Calculated properties

At the DFT (r2SCAN) level, Zn diffusing interstitially in theta-aluminum oxide (path: the lowest for long-range travel along one line, charge 0) (remark: a rival form or path lies close; not checked against measurements) shows a lowest principal component of the activation elastic dipole tensor, transition state minus the orientation average of the ground state (positive if the crystal expands) of 0.5 eV, a second-largest eigenvalue of the migration dipole tensor P_sad − ⟨Pgs⟩, ground state averaged over its orientations, positive sign for dilation of 2.4 eV and a largest eigenvalue of ΔPij = Pij(saddle) − ⟨Pij(ground state)⟩ averaged over orientations (positive for lattice expansion) of 14.0 eV.
At the HSE06 ΔSCF on r²SCAN+rVV10 geometries level, a C atom (in C4H12NSi; bonded to 3 H and N; one of 2 alike) of the adsorbed product of the step O-H* + SiMe2(NMe2)2 → O-SiMe2(NMe2)* + HNMe2 on α-cristobalite SiO2 (101) with silanol number αOH = 4.9 nm⁻² (single silanols) (coverage 0.61 per nm²) (remark: not checked against measurements; the product may have lower forms) shows a C 1s binding energy shift relative to C bonded to 3 H and one N in gas-phase SiMe2(NMe2)2 of 0.23 eV.
At the DD-PBE0 on HSE06 geometries level, the F(O)-Y(Hf) associate in baddeleyite-type hafnia (charge +1, spin 1/2, on the O site with 3 Hf at a mean 2.08 Å, about C1 symmetry, nucleus: Hf with 7 O at 2.04 to 2.24 Å, 2.15 Å from the atom with the most spin) (remark: the isotropic part lacks core polarization) shows an isotropic component of the ¹⁷⁷Hf hyperfine tensor of -16.5 MHz and a ¹⁷⁷Hf dipolar HFC A_dip (A∥ = A_iso + 2A_dip) of -0.70 MHz.
At the PBEsol on HSE06 geometries level, a Ta(Si) center in 4H-silicon carbide (space group #186) (4H polytype, charge 0, spin 1/2, on the quasi-cubic site of Si, about C1 symmetry, nucleus: Ta with 5 C at 2.02 to 2.92 Å, part of the defect and with the most spin) (remark: transition-metal guests' couplings missed their lab check; not fully relaxed; the orbital term is left out, and may be large; the isotropic part lacks core polarization) shows a tantalum-181 axial hyperfine constant (A∥ − a)/2 of -39.3 MHz.
According to PBE0-D3(BJ)//ωB97X-D3(BJ), the bimolecular gas-phase exchange HfF4 + Ga(CH3)3 → Hf(CH3)F3 + Ga(CH3)2F (remark: not checked against measurements) has a reaction enthalpy ΔHr (298 K) of 80.7 kJ mol⁻¹.
According to rev-vdW-DF2, adsorbed N(CH3)2 on RhAl(110) (mixed Al/Rh termination, P precoverage 5.9 nm⁻²) (1.01 nm² cell) (remark: the surface itself rearranges) has a smallest bond length between N of the adsorbate and P of the surface of 1.88 Å, a smallest bond length between N of the adsorbate and Al of the surface of 2.05 Å, an internal C-H bond length of the adsorbate of 1.10 Å and an internal C-N bond length of the adsorbate of 1.48 Å.
According to binary-encounter-Bethe (BEB) theory on Hartree-Fock orbitals with an ωB97M-V threshold, gaseous Sc(OH)(OiPr)2 (name: hydroxodiisopropoxoscandium) (remark: not checked against measurements) has a total electron-impact ionization cross section at 10 eV of 0.0584 Å², a total electron-impact ionization cross section at 12 eV of 0.426 Å², a total electron-impact ionization cross section at 15 eV of 2.13 Å², a total electron-impact ionization cross section at 20 eV of 7.05 Å², a total electron-impact ionization cross section at 30 eV of 14.7 Å² and a total electron-impact ionization cross section at 50 eV of 21.6 Å².
At the r²SCAN+rVV10 on rev-vdW-DF2 geometries level, an ordered monolayer of the carboxylic acid C13H10O2 (R-COOH → RCOO* + ½ H2, R = biphenyl-4-yl) on adsorbate-free Cu(100) surface (5.26 molecules per nm², 2 per cell) (remark: this kind of calculation missed its lab check; such changes were mostly too negative) shows a work function difference (coated minus uncoated) of -1.40 eV.
According to r²SCAN molecular dynamics, the recoil ejection of Ti from the surface of bare TiN(111), ending in Ti (kick along the outward normal to the Ti atom, which has 3 Ti-N bonds to the surface and is outermost, 0.93 nm² cell at 0 K, one trajectory after a recoil of 7.34 eV) has a maximum force opposing ejection of the Ti atom of 3.54 eV/Å, a vertical distance risen by Ti at the point of strongest force of 0.70 Å, a polar emission angle as the Ti comes clear of the surface of 0 °, a lateral translational energy of Ti upon detachment from the surface of 0.00 eV, a slab kinetic energy at the moment of Ti escape of 0.42 eV and a Δr_max of the slab atoms as the ejected Ti comes clear of 0.09 Å.
At the LAK with a full core hole on r²SCAN geometries level, the mean spectrum of 8 random O atoms in low-density a-InGaZnO4 (ρ = 4.75 g/cm³) (defect-free, quenched sample 6, 1 eV broadening, energy scale calibrated to ZnO's measured peak) (remark: not checked against measurements; a learned potential made the glass) shows a cross section at the 1st of 2 maxima in the O K-edge NEXAFS spectrum of 0.84 Mb and an O K-edge absorption cross section at the 2nd of 2 peaks of 0.67 Mb.
According to DFT (PBEsol), randomly distributed substitutional Ru on Al sites in Ru2Al3 (space group #139) (3.0 per 100 lattice sites, or 5% of the Al sites, begun with parallel moments) (remark: relaxed without spin) has an RMS atomic displacement from lattice sites of 0.05 Å and a largest principal strain against the perfect crystal at equal volume, in any cell, uncertain by up to 2 points of 1.3 %.
According to PW6B95-D3(BJ)//ωB97X-D3(BJ), the product complex of the gas-phase reaction Mo((CH3)3CN)2(N(CH3)2)2 + SiH3OH → Mo((CH3)3CN)2(N(CH3)2)(OSiH3) + HN(CH3)2 (singlet; second reactant: a molecular model of a lone silanol, in its smallest model; surface modeled: silica) (remark: not checked against measurements) has a 298 K enthalpy referenced to the isolated reactants of -85.4 kJ mol⁻¹.
At the PBE0-D3(BJ)//ωB97X-D3(BJ) level, the gas-phase dissociative ionization e⁻ + Hf(iPr)(NMe2)3 → Hf(NMe2)3⁺ + iPr + 2 e⁻ (remark: not checked against measurements) shows an Eth (thermochemical, 0 K) of 8.14 eV.
According to DFT (r2SCAN), As on Ga's site in β-Ga2O3 (space group C2/m) (on the Ga site with 6 O neighbours at a mean 2.00 Å, net spin 1 μB at charge +1 and 0 μB at charge 0, in a metastable form at charge +1) (remark: one charge is never the lowest (negative U); from an extrapolated curve; such barriers missed their lab check, and real ones can be far lower) has a height of the crossing point above the initial-state minimum in the configuration coordinate diagram, electron capture at q = +1 of 0.00 eV.
According to r²SCAN+rVV10, a Br(O) center in α-molybdenum(VI) oxide (space group #62) (on the 4c site with 1 Mo neighbours at a mean 1.67 Å) has a nearest-neighbor Br-Mo distance (charge state +1) of 2.30 Å, a distance of the Br atom from the lattice site, charge +1 of 0.25 Å, a nearest-neighbor Br-Mo distance (charge state 0) of 2.32 Å and a distance of the Br atom from the lattice site, charge 0 of 0.22 Å.
At the LAK on r²SCAN geometries level, an O atom (bonded to 2 In, 1 Ga and 1 Zn; 3.40 Å from the defect) at interstitial H (charge -1; as H on metal; nearest metals Ga at 1.7 Å, Zn at 1.7 Å, Ga at 2.4 Å, In at 2.9 Å and In at 2.9 Å) in amorphous In-Ga-Zn oxide (In:Ga:Zn = 3:2:1) (remark: such values missed their lab check; a learned potential made the glass; usually not the lowest form at this charge) shows a nuclear quadrupole coupling constant C_Q of ¹⁷O of -3.75 MHz.
According to LAK on r²SCAN geometries, an In atom (bonded to 6 O at 2.07 to 2.55 Å) in amorphous In-Ga oxide (In:Ga = 2:1) (defect-free, quenched sample 7) (remark: such values missed their lab check, which had only other elements; a learned potential made the glass) has a C_Q(¹¹⁵In) of -279 MHz.
According to RPBE//rev-vdW-DF2, the reaction Mo((CH3)3CNH)((CH3)3CN)(NH2)* → Mo((CH3)3CNH2)((CH3)3CN)(NH)* on Mo/N-terminated β-Mo2N(001) (remark: this method puts whole depositions too far uphill; the program warned about an electronic state) has a reaction energy E_rxn, non-interacting separate adsorbates of 0.29 eV.
At the PBEsol at r²SCAN's lattice level, the In(Zn)-Li(Zn) associate in cubic zinc(II) selenide (charge 0, Cs symmetry, local vibrational mode: the 2nd highest of 3) shows a harmonic frequency calculated in the 64-atom host supercell with one k-point of 395 cm^-1.
According to r²SCAN+rVV10, methanol adsorbed on clean InAs(110) (coverage 0.64 per nm², intact) has a net Bader charge of the adsorbate of 0.00 e and an adsorption-induced vacuum level shift of -0.37 eV.
At the DD-r²SCAN level, the P(Si)-V(Hf) associate in hafnon (hafnium orthosilicate) (in its lowest form at each charge) (remark: not checked against measurements) shows a relaxation volume in charge state -3 with the Fermi level at the valence band maximum of 7.7 Å3, a defect relaxation volume in charge state -3 at EF = E_CBM of -3.9 Å3, a strain derivative of the defect formation energy, dE_f/dε, for biaxial tension in the (001) plane, q = -3, EF at the VBM of -144 meV/%, a lowest slope of formation energy vs. tensile strain among defect orientations, uniaxial stress along [100], charge -3, Fermi level at the valence band maximum of -92 meV/% and a maximum strain derivative of the defect formation energy over orientations, uniaxial tension along [100], charge state -3, Fermi level at the VBM of -44 meV/%.
At the DFT (PBEsol) level, AlGaTe3 monolayer, α-In2Se3 structure, tellurium-aluminum-tellurium-gallium-tellurium from the bottom (the polar form is the one with its fourfold metal below, in the reversed form with its fourfold metal above, on the polar form's lattice) (remark: not checked against measurements; the polar form is unstable) shows a VBM relative to the vacuum level above of -4.371 eV and a CB edge position vs. top vacuum level of -3.720 eV.
At the DFT (r2SCAN) level, an As vacancy near the interface of Al2O3 on In-terminated InAs(001) (8.2 Å into the InAs from interface 2, the lower cation-terminated (001) face of InAs against Al2O3, at a site bonded to 4 In) (remark: one site in one model; one charge is only metastable; the same calculation in HSE06 missed its lab check) shows a trap energy ET − EV for the +3/+2 transition, with respect to the InAs valence band of 0.04 eV, a trap energy ET − EV for the +3/+1 transition, with respect to the InAs valence band of -0.23 eV, a trap energy ET − EV for the +2/+1 transition, with respect to the InAs valence band of -0.50 eV, a trap energy ET − EV for the +1/0 transition, with respect to the InAs valence band of 0.48 eV, a trap energy ET − EV for the +1/-1 transition, with respect to the InAs valence band of 0.40 eV and a trap energy ET − EV for the 0/-1 transition, with respect to the InAs valence band of 0.32 eV.
According to LAK on r²SCAN geometries, a Ga atom (bonded to 4 O; 3.30 Å from the defect) at interstitial H (charge -1; as a hydroxyl; nearest metals Ga at 2.4 Å, In at 2.4 Å, Ga at 2.5 Å, Zn at 2.6 Å and Ga at 2.7 Å) in a-InGaZnO (In:Ga:Zn = 1:4:1) (remark: such values missed their lab check; a learned potential made the glass; metals trap two of the electrons, and in HSE06 such forms are almost never as stable as charge +1; the sign means little, as η is near 1) has a nuclear quadrupole coupling constant C_Q of ⁷¹Ga of -14.0 MHz.